First-principles data

r2SCAN+U run on Pr4V5Si4O22 (P-1) finished: electron density-of-states effective mass = 2.2 m₀, effective density of states for electrons at T = 300 K = 8.3e+19 cm⁻³, energy separation to the next conduction band of the same spin = 0.21 eV, energy distance to the bottom of the conduction band of opposite spin = 0.75 eV, mh* = 2.7 m₀, DOS effective mass m*_DOS (holes) = 4.3 m₀
r2SCAN+U run on BaMn2(P2O7)2 (P-1) finished: electron density-of-states effective mass = 3.9 m₀, effective density of states for electrons at T = 300 K = 2e+20 cm⁻³, energy separation to the next conduction band of the same spin = 2.32 eV, mh* = 8.5 m₀, DOS effective mass m*_DOS (holes) = 6.9 m₀, effective density of states for holes at T = 300 K = 4.6e+20 cm⁻³
r2SCAN meta-GGA run on TiNF (P4/nmm) finished: electron density-of-states effective mass = 1.3 m₀, effective density of states for electrons at T = 300 K = 3.8e+19 cm⁻³, energy difference between the first and second conduction bands = 2.28 eV, mh* = 0.59 m₀, DOS effective mass m*_DOS (holes) = 3.7 m₀, effective density of states for holes at T = 300 K = 1.8e+20 cm⁻³
r2SCAN+U run on La2CoHfO6 (P21/c) finished: electron density-of-states effective mass = 14 m₀, effective density of states for electrons at T = 300 K = 1.3e+21 cm⁻³, energy separation to the next conduction band of the same spin = 0.00 eV, mh* = 8.3 m₀, DOS effective mass m*_DOS (holes) = 11 m₀, effective density of states for holes at T = 300 K = 8.6e+20 cm⁻³
r2SCAN meta-GGA run on Eu2SF2 (P-3m1) finished: electron density-of-states effective mass = 1.2 m₀, effective density of states for electrons at T = 300 K = 3.2e+19 cm⁻³, energy separation to the next conduction band of the same spin = 1.83 eV, energy distance to the bottom of the conduction band of opposite spin = 0.39 eV, mh* = 28 m₀, DOS effective mass m*_DOS (holes) = 22 m₀
r2SCAN+rVV10 run on C12H10BiI3N2 (P-1) finished: electron density-of-states effective mass = 6.5 m₀, effective density of states for electrons at T = 300 K = 4.2e+20 cm⁻³, energy difference between the first and second conduction bands = 0.00 eV, mh* = 5.2 m₀, DOS effective mass m*_DOS (holes) = 6.8 m₀, effective density of states for holes at T = 300 K = 4.5e+20 cm⁻³
r2SCAN+rVV10 run on Tl2MgTe2 (Ibam) finished: electron density-of-states effective mass = 1.1 m₀, effective density of states for electrons at T = 300 K = 3.1e+19 cm⁻³, energy difference between the first and second conduction bands = 0.06 eV, mh* = 0.78 m₀, DOS effective mass m*_DOS (holes) = 2.7 m₀, effective density of states for holes at T = 300 K = 1.1e+20 cm⁻³
r2SCAN meta-GGA run on FrGaH4 (P42/nmc) finished: electron density-of-states effective mass = 0.77 m₀, effective density of states for electrons at T = 300 K = 1.7e+19 cm⁻³, energy difference between the first and second conduction bands = 0.13 eV, mh* = 2.8 m₀, DOS effective mass m*_DOS (holes) = 9.2 m₀, effective density of states for holes at T = 300 K = 7e+20 cm⁻³
r2SCAN+rVV10 run on Cs3Re2OCl10 (I4/mmm) finished: electron density-of-states effective mass = 11 m₀, effective density of states for electrons at T = 300 K = 8.7e+20 cm⁻³, energy separation to the next conduction band of the same spin = 0.71 eV, mh* = 4.6 m₀, DOS effective mass m*_DOS (holes) = 4.9 m₀, effective density of states for holes at T = 300 K = 2.7e+20 cm⁻³
r2SCAN meta-GGA run on NaLi5Cl6 (C2/m) finished: electron density-of-states effective mass = 0.47 m₀, effective density of states for electrons at T = 300 K = 8e+18 cm⁻³, energy difference between the first and second conduction bands = 0.58 eV, mh* = 2.1 m₀, DOS effective mass m*_DOS (holes) = 8.2 m₀, effective density of states for holes at T = 300 K = 5.9e+20 cm⁻³
r2SCAN+U run on tetragonal Na2CoP2O7 finished: electron density-of-states effective mass = 29 m₀, effective density of states for electrons at T = 300 K = 3.9e+21 cm⁻³, energy separation to the next conduction band of the same spin = 0.00 eV, mh* = 9.9 m₀, DOS effective mass m*_DOS (holes) = 9.4 m₀, effective density of states for holes at T = 300 K = 7.2e+20 cm⁻³
r2SCAN meta-GGA run on NbO2F (P212121) finished: electron density-of-states effective mass = 2.7 m₀, effective density of states for electrons at T = 300 K = 1.1e+20 cm⁻³, energy difference between the first and second conduction bands = 0.00 eV, mh* = 6.2 m₀, DOS effective mass m*_DOS (holes) = 9.8 m₀, effective density of states for holes at T = 300 K = 7.7e+20 cm⁻³